Calculated properties

DFT-HSE06 predicts that a Ga vacancy near the interface of SiO2 on the polar faces of Al0.25Ga0.75N (3.2 Å into the Al0.25Ga0.75N from interface 1, the metal face, (0001), of Al0.25Ga0.75N against SiO2, at a site bonded to 4 N) (remark: one site in one model; a broken-symmetry spin state; this method missed its lab check) has a vertical level above valence band of Al0.25Ga0.75N (charge +1 to 0) of 1.42 eV, a relaxation energy after the vertical transition (charge +1 to 0) of 0.49 eV, a vertical level above valence band of Al0.25Ga0.75N (charge 0 to +1) of 0.26 eV, a relaxation energy after the vertical transition (charge 0 to +1) of 0.67 eV and a mass-weighted displacement ΔQ between the charge states (+1/0) of 2.3 amu^½ Å.